Calculated properties

According to a dielectric-dependent hybrid + spin-orbit coupling, BiScO3/CaHf0.5Sn0.5O3 on YLuO3(001) has a valence band step from CaHf$_{0.5}$Sn$_{0.5}$O$_3$ to BiScO$_3$ of 1.45 eV, a calculated band gap of BiScO$_3$ of 3.45 eV and a calculated band gap of CaHf$_{0.5}$Sn$_{0.5}$O$_3$ of 6.49 eV.
According to a dielectric-dependent hybrid + spin-orbit coupling, β-Al0.5In0.25Ga1.25O3/β-Al1.5In0.25Ga0.25O3 on β-Al1.25In0.5Ga0.25O3(−201) (remark: this method failed a lab check: barrier for holes) has a valence band step from β-Al$_{1.5}$In$_{0.25}$Ga$_{0.25}$O$_3$ to β-Al$_{0.5}$In$_{0.25}$Ga$_{1.25}$O$_3$ of 0.354 eV.
According to HSE06 + spin-orbit coupling, Ga$_{0.8125}$In$_{0.1875}$N/Ga$_{0.125}$Al$_{0.875}$N grown on Al$_{0.1875}$Ga$_{0.8125}$N(0001) (remark: this method failed a lab check: barrier for holes) has a valence band step from Ga0.125Al0.875N to Ga0.8125In0.1875N of 0.819 eV.
At the HSE06 + spin-orbit coupling level, GaN/Al$_{0.9375}$In$_{0.0625}$N grown on In$_{0.0625}$Ga$_{0.9375}$N(0001) (remark: this method failed a lab check: barrier for holes) shows a valence band step from Al0.9375In0.0625N to GaN of 0.451 eV.
According to a dielectric-dependent hybrid + spin-orbit coupling, β-Al0.25In0.5Ga1.25O3/β-AlIn0.25Ga0.75O3 on β-Ga2O3(010) (remark: this method failed a lab check: barrier for holes) has a valence band step from β-AlIn$_{0.25}$Ga$_{0.75}$O$_3$ to β-Al$_{0.25}$In$_{0.5}$Ga$_{1.25}$O$_3$ of 0.189 eV.
At the a dielectric-dependent hybrid + spin-orbit coupling level, Ag$_{0.5}$K$_{0.5}$NbO$_3$/CaSn$_{0.5}$Hf$_{0.5}$O$_3$ grown on NdScO$_3$(001) shows a valence band step from CaSn0.5Hf0.5O3 to Ag0.5K0.5NbO3 of 1.00 eV, a calculated band gap of Ag0.5K0.5NbO3 of 2.70 eV and a calculated band gap of CaSn0.5Hf0.5O3 of 6.69 eV.
According to a dielectric-dependent hybrid + spin-orbit coupling, β-Al0.25Ga1.75O3/β-AlIn0.25Ga0.75O3 on β-Al0.25Ga1.75O3(−201) (remark: this method failed a lab check: barrier for holes) has a valence band step from β-AlIn$_{0.25}$Ga$_{0.75}$O$_3$ to β-Al$_{0.25}$Ga$_{1.75}$O$_3$ of 0.0212 eV.
According to a dielectric-dependent hybrid + spin-orbit coupling, NaSbO$_3$/PbGe$_{0.75}$Ti$_{0.25}$O$_3$ grown on SrTiO$_3$(001) has a valence band step from PbGe0.75Ti0.25O3 to NaSbO3 of -1.76 eV, a calculated band gap of NaSbO$_3$ of 3.31 eV and a calculated band gap of PbGe0.75Ti0.25O3 of 2.62 eV.
According to a dielectric-dependent hybrid + spin-orbit coupling, CaSnO$_3$/PbTiO$_3$ grown on Sr$_{0.5}$Ca$_{0.5}$HfO$_3$(001) has a valence band step from PbTiO$_3$ to CaSnO$_3$ of -1.87 eV, a calculated band gap of CaSnO$_3$ of 4.61 eV and a calculated band gap of PbTiO$_3$ of 2.30 eV.
According to a dielectric-dependent hybrid + spin-orbit coupling, NaTa0.5Sb0.5O3/PbTiO3 on NdGaO3(001) has a valence band step from PbTiO$_3$ to NaTa$_{0.5}$Sb$_{0.5}$O$_3$ of -1.99 eV, a calculated band gap of NaTa$_{0.5}$Sb$_{0.5}$O$_3$ of 5.50 eV and a calculated band gap of PbTiO$_3$ of 2.31 eV.
At the a dielectric-dependent hybrid + spin-orbit coupling level, PbSnO3/Pb0.5Ba0.5HfO3 grown on Pb0.5Ba0.5HfO3(001) shows a valence band step from Pb0.5Ba0.5HfO3 to PbSnO3 of 0.0205 eV, a calculated band gap of PbSnO$_3$ of 2.95 eV and a calculated band gap of Pb0.5Ba0.5HfO3 of 4.49 eV.
At the HSE06 + spin-orbit coupling level, ZnSe/In0.0625Al0.9375P on GaAs0.34P0.66(110) shows a valence band step from In$_{0.0625}$Al$_{0.9375}$P to ZnSe of 0.133 eV, a calculated band gap of ZnSe of 2.33 eV and a calculated band gap of In$_{0.0625}$Al$_{0.9375}$P of 2.23 eV.
According to a dielectric-dependent hybrid + spin-orbit coupling, CaSnO$_3$/PbTiO$_3$ grown on Y$_{0.5}$Bi$_{0.5}$ScO$_3$(001) has a valence band step from PbTiO$_3$ to CaSnO$_3$ of -1.88 eV, a calculated band gap of CaSnO$_3$ of 4.85 eV and a calculated band gap of PbTiO$_3$ of 2.38 eV.
According to a dielectric-dependent hybrid + spin-orbit coupling, PbTiO3/CaSn0.5Ge0.5O3 on NaSbO3(001) has a valence band step from CaSn$_{0.5}$Ge$_{0.5}$O$_3$ to PbTiO$_3$ of 1.96 eV, a calculated band gap of PbTiO$_3$ of 2.22 eV and a calculated band gap of CaSn$_{0.5}$Ge$_{0.5}$O$_3$ of 4.94 eV.
According to a dielectric-dependent hybrid + spin-orbit coupling, NaSbO$_3$/PbGe$_{0.25}$Ti$_{0.75}$O$_3$ grown on NdGaO$_3$(001) has a valence band step from PbGe0.25Ti0.75O3 to NaSbO3 of -2.06 eV, a calculated band gap of NaSbO$_3$ of 3.60 eV and a calculated band gap of PbGe0.25Ti0.75O3 of 2.47 eV.
According to a dielectric-dependent hybrid + spin-orbit coupling, AgNbO$_3$/NaSbO$_3$ grown on NdGaO$_3$(001) has a valence band step from NaSbO$_3$ to AgNbO$_3$ of 1.82 eV, a calculated band gap of AgNbO$_3$ of 2.06 eV and a calculated band gap of NaSbO$_3$ of 3.60 eV.
At the a dielectric-dependent hybrid + spin-orbit coupling level, β-Ga$_2$O$_3$/β-AlGaO$_3$ grown on β-AlGaO$_3$($\bar{2}$01) (remark: this method failed a lab check: barrier for holes) shows a valence band step from β-AlGaO$_3$ to β-Ga$_2$O$_3$ of 0.221 eV.
According to HSE06 + spin-orbit coupling, AlSb$_{0.625}$As$_{0.375}$/ZnTe grown on ZnTe(110) has a valence band step from ZnTe to AlSb0.625As0.375 of 0.281 eV, a calculated band gap of AlSb0.625As0.375 of 1.47 eV and a calculated band gap of ZnTe of 1.99 eV.
At the HSE06 + spin-orbit coupling level, Ga$_{0.375}$Al$_{0.625}$N/Ga$_{0.125}$Al$_{0.875}$N grown on AlN(0001) (remark: this method failed a lab check: barrier for holes) shows a valence band step from Ga0.125Al0.875N to Ga0.375Al0.625N of 0.244 eV.
According to a dielectric-dependent hybrid + spin-orbit coupling, KTaO$_3$/KNb$_{0.5}$Ta$_{0.5}$O$_3$ grown on GdScO$_3$(001) has a valence band step from KNb0.5Ta0.5O3 to KTaO3 of -0.101 eV, a calculated band gap of KTaO$_3$ of 3.80 eV and a calculated band gap of KNb0.5Ta0.5O3 of 3.33 eV.
According to HSE06 + spin-orbit coupling, In$_{0.4375}$Ga$_{0.5625}$P$_{0.3125}$Sb$_{0.6875}$/GaSb grown on GaSb(001) has a valence band step from GaSb to In$_{0.4375}$Ga$_{0.5625}$P$_{0.3125}$Sb$_{0.6875}$ of -0.114 eV and a calculated band gap of GaSb of 0.589 eV.
According to HSE06 + spin-orbit coupling, Cd$_{0.5}$Zn$_{0.5}$S/Ge$_{0.90625}$Si$_{0.09375}$ grown on GaAs(110) has a valence band step from Ge0.90625Si0.09375 to Cd0.5Zn0.5S of -2.04 eV, a calculated band gap of Cd0.5Zn0.5S of 2.54 eV and a calculated band gap of Ge0.90625Si0.09375 of 0.745 eV.
According to HSE06 + spin-orbit coupling, In$_{0.3125}$Ga$_{0.6875}$As$_{0.3125}$Sb$_{0.6875}$/In$_{0.125}$Al$_{0.875}$As$_{0.1875}$Sb$_{0.8125}$ grown on GaSb(001) has a valence band step from In$_{0.125}$Al$_{0.875}$As$_{0.1875}$Sb$_{0.8125}$ to In$_{0.3125}$Ga$_{0.6875}$As$_{0.3125}$Sb$_{0.6875}$ of 0.366 eV and a calculated band gap of In$_{0.125}$Al$_{0.875}$As$_{0.1875}$Sb$_{0.8125}$ of 1.49 eV.
According to a dielectric-dependent hybrid + spin-orbit coupling, PbTiO3/SrHf0.25Sn0.75O3 on GdScO3(001) has a valence band step from SrHf$_{0.25}$Sn$_{0.75}$O$_3$ to PbTiO$_3$ of 1.79 eV, a calculated band gap of PbTiO$_3$ of 2.42 eV and a calculated band gap of SrHf$_{0.25}$Sn$_{0.75}$O$_3$ of 5.60 eV.